According to r²SCAN+rVV10, Na2Mg3I8 (R-3m) has a net magnetization of 0.00 μB per atom.

At the DFT-r2SCAN level, LiMg4Sc(PO4)4 (P-1) shows a net magnetization of 0.00 μB per atom.